monoclinic Sr$_{2}$CaZr$_{3}$N$_{6}$ (C2/m, No. 12) by r²SCAN -> hole effective mass (harmonic mean over directions) 0.426 m₀, Γ-point frequency of the computational cell's topmost phonon branch 606.3 1/cm, E$_{mix}$ (ref. CaZrN$_{2}$ and SrZrN$_{2}$, both R$\bar{3}$m) 13.34 meV/atom
orthorhombic B$_{2}$NP (Pmc2$_{1}$, No. 26) by PBEsol -> hole effective mass (harmonic mean over directions) 0.267 m₀, VRH shear modulus G 217.6 GPa, Hill Young's modulus E$_{H}$ 499.1 GPa, Poisson's ratio ν$_{H}$ in the Hill approximation 0.147, empirical Vickers hardness estimate 32.86 GPa
Na2PdPtP2S8 (Fmmm) by HSE12 -> hole effective mass (harmonic mean over directions) 1.456 m₀, E$_{mix}$ (ref. NaPdPS$_{4}$ and NaPtPS$_{4}$, both I4/mcm) -0.178 meV/atom
LiHfNO (Pmmn) by PBEsol (remark: doubtful) -> hole effective mass (harmonic mean over directions) 0.423 m₀
Li2MgHfSe4 (P2/m) by PBEsol -> hole effective mass (harmonic mean over directions) 0.399 m₀, VRH shear modulus G 31.14 GPa, Hill Young's modulus E$_{H}$ 76.92 GPa, Poisson's ratio ν$_{H}$ in the Hill approximation 0.235, v$_{L}$ (polycrystal) 4.020 km s⁻¹
ZnGePAs (Cc) by r²SCAN -> hole effective mass (harmonic mean over directions) 0.173 m₀, Γ-point frequency of the computational cell's topmost phonon branch 374.3 1/cm
trigonal LiZnBiF$_{6}$ (P3, No. 143) by r²SCAN -> hole effective mass (harmonic mean over directions) 2.511 m₀
cubic Na$_{2}$SnH$_{6}$ (Fm$\bar{3}$m, No. 225) by AM05 -> hole effective mass (harmonic mean over directions) 0.658 m₀